Calculated properties

r²SCAN with HSE06 band edges gives a missing O atom in tetragonal strontium hafnate (4a position with (x, y, z) = (0, 0, 0.25)) (remark: further charges may be stable; The perfect crystal gains by a distortion that a defect or a carrier set off in another calculation, so it is probably unstable at 0 K, and these numbers are for the undistorted form) a zero phonon line (hole capture at charge +1) of 3.47 eV, a relaxation energy (hole capture at charge +1) of 1.06 eV, a mean phonon energy (hole capture at charge +1) of 49 meV, a lower bound on the Huang Rhys factor (hole capture at charge +1) of 21.7, a classical barrier to nonradiative capture (hole capture at charge +1) of 1.37 eV and an emission peak if radiative (hole capture at charge +1) of 2.41 eV. r²SCAN with HSE06 band edges predicts that a Si-for-Ga substitution in wolframite-type gallium tantalate has a zero phonon line (hole capture at charge 0) of 4.49 eV, a relaxation energy (hole capture at charge 0) of 1.11 eV, a mean phonon energy (hole capture at charge 0) of 67 meV, a lower bound on the Huang Rhys factor (hole capture at charge 0) of 16.7, a classical barrier to nonradiative capture (hole capture at charge 0) of 2.56 eV and an emission peak if radiative (hole capture at charge 0) of 3.38 eV. r²SCAN+rVV10 with HSE06 band edges predicts that a Te-on-Ga antisite defect in Ga2Te3 (gallium(III) telluride) (Cc) (4a position with (x, y, z) = (0.03, 0.25, 0.5)) has a zero phonon line (electron capture at charge 0) of 0.93 eV, a relaxation energy (electron capture at charge 0) of 0.41 eV, a mean phonon energy (electron capture at charge 0) of 15 meV, a lower bound on the Huang Rhys factor (electron capture at charge 0) of 27.9, a classical barrier to nonradiative capture (electron capture at charge 0) of 0.16 eV and an emission peak if radiative (electron capture at charge 0) of 0.52 eV. r²SCAN with HSE06 band edges predicts that a missing N atom in Sr5Ti2N6 (C2/c) (at (0.06, 0.48, 0.38), Wyckoff 8f) has a zero phonon line (electron capture at charge +2) of 1.41 eV, a relaxation energy (electron capture at charge +2) of 0.44 eV, a mean phonon energy (electron capture at charge +2) of 48 meV, a lower bound on the Huang Rhys factor (electron capture at charge +2) of 9.1, a classical barrier to nonradiative capture (electron capture at charge +2) of 0.53 eV and an emission peak if radiative (electron capture at charge +2) of 0.97 eV. r²SCAN with HSE06 band edges gives K on Ba's site in BaHI3O9 (P21/c) a zero phonon line (electron capture at charge 0) of 3.60 eV, a relaxation energy (electron capture at charge 0) of 1.56 eV, a mean phonon energy (electron capture at charge 0) of 47 meV, a lower bound on the Huang Rhys factor (electron capture at charge 0) of 33.1, a classical barrier to nonradiative capture (electron capture at charge 0) of 0.66 eV and an emission peak if radiative (electron capture at charge 0) of 2.04 eV. r²SCAN with HSE06 band edges predicts that a missing O atom in triclinic bismuth niobate (2i site at (0.46, 0.17, 0.86)) has a zero phonon line (hole capture at charge 0) of 2.54 eV, a relaxation energy (hole capture at charge 0) of 0.94 eV, a mean phonon energy (hole capture at charge 0) of 44 meV, a classical barrier to nonradiative capture (hole capture at charge 0) of 0.68 eV, an emission peak if radiative (hole capture at charge 0) of 1.60 eV and an emission width at 300 K (hole capture at charge 0) of 0.58 eV. r²SCAN with HSE06 band edges predicts that a missing F atom in PtF4 (platinum tetrafluoride) (Fdd2) (crystallographic site 16b, atomic coordinates (0.12, 0.09, 0.78)) (remark: further charges may be stable) has a zero phonon line (hole capture at charge -1) of 2.81 eV, a relaxation energy (hole capture at charge -1) of 0.42 eV, a mean phonon energy (hole capture at charge -1) of 34 meV, a lower bound on the Huang Rhys factor (hole capture at charge -1) of 12.3, a classical barrier to nonradiative capture (hole capture at charge -1) of 3.36 eV and an emission peak if radiative (hole capture at charge -1) of 2.39 eV. r²SCAN with HSE06 band edges gives interstitial Au in HfO2 (Pca21) (remark: further charges may be stable) a zero phonon line (electron capture at charge 0) of 3.07 eV, a relaxation energy (electron capture at charge 0) of 1.08 eV, a mean phonon energy (electron capture at charge 0) of 59 meV, a classical barrier to nonradiative capture (electron capture at charge 0) of 0.91 eV, an emission peak if radiative (electron capture at charge 0) of 1.99 eV and an emission width at 300 K (electron capture at charge 0) of 0.66 eV. HSE06 gives Be on Al's site in alpha-AlF3 (R-3c) (remark: further charges may be stable) a zero phonon line (electron capture at charge 0) of 8.67 eV, a relaxation energy (electron capture at charge 0) of 2.88 eV, a mean phonon energy (electron capture at charge 0) of 69 meV, a lower bound on the Huang Rhys factor (electron capture at charge 0) of 41.5, a classical barrier to nonradiative capture (electron capture at charge 0) of 2.91 eV and an emission peak if radiative (electron capture at charge 0) of 5.79 eV. r²SCAN with HSE06 band edges predicts that interstitial O in Y2Mo3O12 (P-421m) has a zero phonon line (hole capture at charge -1) of 3.00 eV and a relaxation energy (hole capture at charge -1) of 2.33 eV. r²SCAN with HSE06 band edges predicts that C on P's site in ZnSnP14 (Pnma) (site 8d at 0.02 0.58 0.85) has a zero phonon line (electron capture at charge 0) of 1.44 eV, a relaxation energy (electron capture at charge 0) of 0.26 eV, a mean phonon energy (electron capture at charge 0) of 48 meV, a lower bound on the Huang Rhys factor (electron capture at charge 0) of 5.4, a classical barrier to nonradiative capture (electron capture at charge 0) of 1.35 eV and an emission peak if radiative (electron capture at charge 0) of 1.18 eV. r²SCAN with HSE06 band edges predicts that the H interstitial in LiTiF5 (C2/c) has a zero phonon line (hole capture at charge 0) of 5.27 eV, a relaxation energy (hole capture at charge 0) of 0.82 eV, a mean phonon energy (hole capture at charge 0) of 77 meV, a lower bound on the Huang Rhys factor (hole capture at charge 0) of 10.6, a classical barrier to nonradiative capture (hole capture at charge 0) of 6.06 eV and an emission peak if radiative (hole capture at charge 0) of 4.46 eV.